We ran r2SCAN meta-GGA on a Ga atom (bonded to 4 O; 3.76 Å from the defect) at an O vacancy (charge 0; the missing O was bonded to 2 Ga and 1 Zn; nearest metals Ga at 1.2 Å, Ga at 1.5 Å, Zn at 2.7 Å, Ga at 3.5 Å and Zn at 3.6 Å) in amorphous oxide of Ga and Zn in the atomic ratio 2:1 (remark: not checked against measurements; a learned potential made the glass; includes a lasting rearrangement of the glass; with the core hole its sign may differ) and found that its initial-state Ga 1s core-level shift (CLS) from the mean Ga binding energy in the defect-free film is -0.25 eV and its initial-state contribution to the Ga 1s binding energy shift, referenced to the same atom with no defect present is 0.10 eV.
When interstitial He at the Si core of the Lomer edge dislocation in SiC [F-43m] (Burgers vector 1/2⟨110⟩, line along ⟨110⟩, glide plane (001), core structure: 5/7 ring, one defect per 12.3 Å of line) is calculated with r2SCAN meta-GGA (remark: the crystal between the cell's cores is strongly sheared), the nearest-neighbour distance of He in the bulk, charge state 0 is 1.94 angstrom, the net charge on the helium atom from Löwdin population analysis, for the bulk defect with total charge 0 is 0.14 e and the defect-induced volume change upon relaxation in the bulk, charge 0 is 3.9 Å³.
When the reaction Mg-O-H* + AlMe3 → Mg-O-AlMe2* + CH4 (next cycle's ligand exchange; following O-H* + MgCp2 → O-Mg(C5H5)* + CpH and then O-Mg(C5H5)* + H2O → O-Mg(OH)* + CpH; the grafted Mg is bonded to two O and one OH of the surface) on α-cristobalite SiO2(101) slab with 4.9 single Si–OH groups per square nanometer of surface (in-plane supercell area of 1.63 nm²) is calculated with rev-vdW-DF2//r²SCAN+rVV10 (remark: not checked against measurements; includes a rearrangement of the surface; other bonds change too; the reference surface relaxed to a lower form; the starting fragment isn't quite the equation's; the surface rearranged as it relaxed), the adsorption energy prior to reaction (negative values indicate binding) is -1.30 eV.
When the adsorbed product of the step O-H* + VOCl3 → O-VOCl2* + HCl on hydroxylated monoclinic HfO2(-111), with 2.3 terminal OH and 2.3 bridging OH per nm² (coverage 0.76 per nm²) is calculated with r²SCAN on r²SCAN+rVV10 geometries (remark: the product may have lower forms), the ΔE_vac (adsorbate-covered minus adsorbate-free surface) is 0.59 eV.